We ran r2SCAN on an additional cobalt atom in the amorphous HfSiO4 matrix (in the +2 charge state, mean over the most stable site of each cell) (remark: this method missed its lab check; a learned potential made the glass) and found that its distance from Co to its nearest neighbor is 1.98 Å.
We ran B2GP-PLYP-D3(BJ)//ωB97X-D3(BJ) on the gas-phase dissociative ionization e⁻ + SiMe2(NiPr2) → SiMe2⁺ + NiPr2 + 2 e⁻ (remark: not checked against measurements) and found that its thermochemical threshold at 0 K is 10.49 eV.
When one aluminum atom on an unsupported InSe monolayer with one selenium vacancy on the upper side (adsorption from the upper side, relaxed) is calculated with r²SCAN+rVV10, the Bader charge of Al is 0.73 e, the m_Hirshfeld(Al) is 0.07 Bohr magnetons, the spin moment of the whole cell (N↑ − N↓) is 1 Bohr magnetons and the closest Al–Se distance is 2.66 Å.
When the aqueous cleavage of the Si-N bond of Si(NH2)2(OH)-N(SiH3)2 (a cluster model of silicon nitride) by acid hydrolysis with H3O⁺ (3 further explicit waters, etchant at 1 mol/L, associative path) is calculated with r²SCAN-D4/SMD//B3LYP-D4 (remark: this method missed its lab check), the ΔGRC relative to isolated reactants (T = 25 °C) is -12.3 kJ mol⁻¹, the G_rel of the 1st TS (forming Si–O bond, 25 °C, zero at separated reactants) is 4.9 kJ mol⁻¹, the ΔG(INT1, adduct) at 25 °C relative to separated reactants is -13.8 kJ mol⁻¹, the free energy at 25 °C of the second activated complex (3 hydrogen transfers) relative to the sum of the individual reactant free energies is 0.2 kJ mol⁻¹, the G(INT2, adduct) − G(separated reactants) at 25 °C is -66.4 kJ mol⁻¹ and the ΔG(TS3, Si–O formation) vs. separated reactants at 25 °C is -30.6 kJ mol⁻¹.
We ran r²SCAN+rVV10 on the reaction [C2H3O2]* + HfCl4 → Cl* + [C2H3O2]HfCl3* at a full inhibitor layer of acetic acid (bound by AcOH → C2H3O2* + ½ H2; 7.6 per nm²), less one molecule per cell, on pristine Ru(0001) (lateral cell area: 1.57 nm²) and found that its Bader partial charge on the reacting Ru atom in the transition-state structure is 0.10 e, its Bader partial charge on the reacting O atom in the transition-state structure is -1.24 e, its Bader partial charge on the reacting Hf atom in the transition-state structure is 2.51 e and its Bader partial charge on the reacting Cl atom in the transition-state structure is -0.62 e.
We ran HSE06 on r²SCAN geometries on an O atom (bonded to 1 In and 2 Ga; 3.28 Å from the defect) at an O vacancy (charge +2; the missing O was bonded to 2 In and 1 Ga; nearest metals In at 2.1 Å, In at 2.7 Å, Ga at 3.0 Å, Ga at 3.1 Å and Ga at 3.2 Å) in a-InGaO (In:Ga = 1:1) (remark: such values missed their lab check; a learned potential made the glass; includes a lasting rearrangement of the glass) and found that its ¹⁷O QCC (C_Q) is 6.51 MHz.
When the band of the bend of GeH bonded to three Ge (4 modes per cell) at the reacting site after the step Ge-H* + MoO2Cl2 → Ge-MoO2Cl* + HCl on Ge(100)-(2×1), with one H on each dimer atom (1.3 nm² cell) is calculated with rev-vdW-DF2 (remark: the product may have lower forms), the intensity-weighted ⟨ν̃_harm⟩ is 515 cm^-1.
We ran ωB97M-V//ωB97X-D3(BJ) on the gas-phase dissociative electron attachment e⁻ + WClBr2 → WClBr⁻ + Br (remark: not checked against measurements; a ground state's spin is unsure) and found that its thermochemical threshold at 0 K is 1.85 eV.
When the recoil ejection of Al from the surface of pristine Al(111) (0.83 nm² cell at 0 K, one run after an energy transfer of 4.55 eV knocks the outermost Al outward along the normal, initially 9 Al–Al bonds to the surface) is calculated with r²SCAN molecular dynamics, the force on Al at 81.32 fs (positive back toward the surface) is 0.98 eV/Å and the force on Al at 102.86 fs (positive back toward the surface) is 0.71 eV/Å.
When the gas-phase reaction Mo(OiPr)6 + NH3 → Mo(NH2)(OiPr)5 + iPrOH is calculated with transition-state theory on r²SCAN-D4//PBE0-D3(BJ) (remark: not checked against measurements; the barrier from the reactants' complex may be much higher), the log10 of the pseudo-first-order rate coefficient (s⁻¹) at 200 °C under 100 Pa of the co-reactant is -9.3, the log10 of the pseudo-first-order rate coefficient (s⁻¹) at 300 °C under 100 Pa of the co-reactant is -7.5 and the log10 of the pseudo-first-order rate coefficient (s⁻¹) at 400 °C under 100 Pa of the co-reactant is -6.2.
We ran r²SCAN-D4//ωB97X-D3(BJ) on the gas-phase dissociation MoO2Cl(OMe) → MoOCl(OMe) + O (remark: not checked against measurements) and found that its ΔE_diss(0 K) is 6.64 eV.
We ran r²SCAN+rVV10//rev-vdW-DF2 on the reaction Al(CH3)F2* → Al(CH3)F* + F* on W(110) (remark: the same calculation in rev-vdW-DF2 missed its lab check) and found that its activation barrier relative to the adsorbed reactant is 0.70 eV and its ETS relative to the gas-phase reactant is -1.55 eV.
When a Zn atom (bonded to 3 O and 1 H; to 4 O without the defect; 1.67 Å from the defect) at an O vacancy holding one H (charge -1; as H on metal; the missing O was bonded to 1 In and 2 Zn; nearest metals Zn at 1.9 Å, Zn at 2.3 Å, Zn at 2.9 Å, In at 2.9 Å and Zn at 3.3 Å) in amorphous multicomponent oxide with In, Ga and Zn cations in a mole ratio of 1:1:2 is calculated with r2SCAN (remark: such values missed their lab check; a learned potential made the glass; it may ionize in a larger cell; metals trap two of the electrons, and in HSE06 such forms are almost never as stable as charge +1; includes a lasting rearrangement of the glass), the C_Q(⁶⁷Zn) is 17.3 MHz and the asymmetry parameter η of the electric field gradient tensor is 0.61.
When aqueous F⁻ association ([CeF4(H2O)4] + F⁻ = [CeF5(H2O)2]⁻ + 2 H2O) is calculated with LC-ωPBE-D3(BJ)/SMD//B3LYP-D4 with no outer waters (remark: the same calculation in ωB97M-V/SMD missed its lab check; the method's mean absolute error on like measurements is 8.8 log units), the decadic logarithm of the complexation constant at 25 °C is 18.2.
We ran optB88-vdW//rev-vdW-DF2 on dissociation of adsorbed PtCl(CO) into adsorbed Pt(CO) and an adsorbed Cl atom on Si-terminated PtSi(011) (axes b < a < c) (remark: the same calculation in rev-vdW-DF2 missed its lab check) and found that its activation barrier relative to the adsorbed reactant is 0.05 eV.
When Si on P's site in zinc-blende InP in F-43m (net spin 1 μB at charge 0 and 0 μB at charge -1) is calculated with HISS + one-dimensional multiphonon theory with HSE06 coupling (remark: from an extrapolated curve; near or past the s-wave limit, so it only shows fast capture; such values missed their lab check badly, and real capture can be far faster), the hole capture cross-section σp at 300 K via direct multiphonon emission, defect charge q = -1 before capture is 6.3e-13 cm².
We ran B2GP-PLYP-D3(BJ)//ωB97X-D3(BJ) on dissociative electron attachment to gas-phase WSCl2 yielding Cl⁻ and WSCl (remark: not checked against measurements; a ground state's spin is unsure) and found that its thermochemical threshold at 0 K is 1.13 eV.
We ran r²SCAN+rVV10 on a single Ag adatom on suspended single-layer 1H-MoS2 containing one S vacancy in its upper face, at 2% biaxial tension (remark: not checked against measurements) and found that its permeation barrier through the sheet from the upper side, relative to the adsorption site where the atom lands is 4.99 eV and its Eb(bottom→top) through the sheet, referenced to the landing site is 3.57 eV.
When CrB-type calcium monosilicide (cell edges c, a, b in order of increasing length) is calculated with r²SCAN + Boltzmann transport with electron-phonon scattering (remark: this method missed its lab check), the ρph along the a axis at 295 K is 40.0 μΩ cm, the phonon-limited electrical resistivity along b at 295 K is 66.4 μΩ cm, the phonon-limited electrical resistivity along c at 295 K is 23.4 μΩ cm, the electron-phonon resistivity ρe-ph at 295 K (inverse of the orientationally averaged conductivity) is 36.2 μΩ cm and the electron mean free path at 295 K, ρλ/ρph is 8.38 nm.
We ran CCSD(T)//ωB97X-D3(BJ) on the dissociative (e,2e) reaction of gas-phase InF2Cl leading to neutral InF2 and the Cl⁺ ion (remark: not checked against measurements) and found that its thermochemical threshold at 0 K is 16.52 eV.
We ran HSE06 on defect complex of an oxygen vacancy and an added hydrogen atom near the a-HfO2/a-InGa3Zn2O8 heterointerface (distance from interface 1 into the amorphous HfO2: 2.0 Å) (remark: one site in one model; includes a wider rearrangement of the stack; a lower structure may be missing; the passivant doesn't stay bonded at the defect; binding against interstitial H probably comes from the glass's unlike sites, not an attraction; not checked against measurements) and found that its binding energy (positive if bound) relative to interstitial H 3.8 Å into the amorphous HfO2, Fermi level at mid-gap of amorphous InGa3Zn2O8 is 0.51 eV.
When the B interstitial at the (011) twin boundary of C54-type TiSi2 (Γ = 1/1.13 atoms/nm², orthorhombic axes labelled so that a < b < c) is calculated with PBEsol (remark: not checked against measurements; the fracture surfaces are metastable), the Rice-Wang ΔW_sep per solute, no solute migration to a better surface site after cleavage (< 0 embrittling) is -0.60 eV.
We ran ωB97X-D3(BJ) on gaseous Bi(NH2)2⁺ (singlet, cation of: diamidobismuth) and found that its Bi–N interatomic distance (central atom to ligand) is 2.018 Å and its ∠N–Bi–N is 95 deg.
When the reaction MoCl5 → MoCl4* + Cl* at a full inhibitor layer of acetylacetone (enol) (bound by Hacac + OH* → C5H7O2* + H2O; 2.8 per nm²) on wurtzite CoO(0001) with 5.7 bridging OH per nm² (a model of native cobalt oxide) (lateral cell area: 1.40 nm²) is calculated with rev-vdW-DF2//r²SCAN+rVV10 (remark: not checked against measurements; its electronic state is in doubt; other bonds change too; this method nearly closes the oxide's gap), the reaction energy from the separated reactants to the adsorbed products is -2.53 eV.
When a pair made of a vacancy on the O sublattice and N incorporated on the O sublattice in IGZO in P2/m (cation-ordered, O sites with 2 Ga + 2 Zn (mean 2.03 Å) and 3 In + 1 Zn (mean 2.12 Å) neighbours, moment 0 μB in charge state +3 and 1 μB in charge state +2) is calculated with r2SCAN (remark: one charge is never the lowest (negative U); a lower electronic state was found; the pair isn't bound at some charges; an unsure charge correction; one charge would lose its carrier to a band; one vibration describes it poorly; from an extrapolated curve; such values missed their lab check), the SHR in charge state +2, from the geometry of charge state +3 is 130.
We ran scalar-relativistic CCSD(T) on the isolated neutral Te–Ta diatomic system (lowest-energy electronic solution found, vs. two non-interacting atoms) (remark: not checked against measurements; lacks spin-orbit coupling, which matters here) and found that its interaction energy at a separation of 1.1 Å is 192.8 eV, its interaction energy at a separation of 1.2 Å is 127.4 eV, its interaction energy at a separation of 1.3 Å is 84.46 eV, its interaction energy at a separation of 1.4 Å is 56.55 eV, its interaction energy at a separation of 1.5 Å is 36.93 eV and its interaction energy at a separation of 1.6 Å is 23.60 eV.
When the aqueous conversion of [CoCl(OH)(H2O)3] (trigonal bipyramidal, quartet) to [CoCl(OH)(H2O)4] (octahedral, quartet) (H₂O(l) used to balance the equation) is calculated with ωB97M-V/SMD//B3LYP-D4 with no outer waters (remark: not checked against measurements), the standard Gibbs energy difference (products − reactants) at 25 °C is 5.6 kJ mol⁻¹.
When an ordered monolayer of the phosphonic acid C12H11O3P (R-PO(OH)2 → RPO3H* + ½ H2, R = biphenyl-4-yl) on bare Mo(110) (4.09 molecules per nm², 2 per cell) is calculated with rev-vdW-DF2 (remark: this kind of calculation missed its lab check), the molecular layer thickness, taken as the vertical distance from the uncoated surface's top atom to the layer's top atom, H not counted is 11.5 Å.
When gaseous [Be(NMe2)2]2 is calculated with PBE0-D3(BJ), the shortest Be-N bond in the coordination sphere of the central atom is 1.530 Å, the longest beryllium-nitrogen distance from centre to ligand is 1.693 Å, the intrinsic atomic orbital charge on the central Be is 1.55 e, the QTAIM charge on the central Be is 1.69 e and the spacing between the two central atoms is 2.205 Å.
When an isolated pair of neutral Li and Cl atoms (lowest electronic state found, classical scattering by the repulsive part of the potential, by centre-of-mass energy) is calculated with scalar-relativistic LDA (remark: not checked against measurements), the σm at 100 eV is 1.47 Å², the σm at 300 eV is 0.687 Å², the σm at 1000 eV is 0.258 Å² and the σm at 3000 eV is 0.0813 Å².
We ran CCSD(T)//PBE0-D3(BJ) on the gas-phase reaction Sr(iPrCp)2 → Sr(iPrCp) + iPrCp (remark: not checked against measurements) and found that its bond dissociation enthalpy at 298 K is 380.3 kJ mol⁻¹.
When AlMe2Cl adsorbed on fluorinated MgO(111), with 13.1 bridging F per nm² (coverage 1.09 per nm², intact) is calculated with RPBE-D3//r²SCAN+rVV10 (remark: not checked against measurements; counts from the monomer, though the vapour can be largely dimers), the E_slab+ads − E_slab − E_ads,free is -0.51 eV.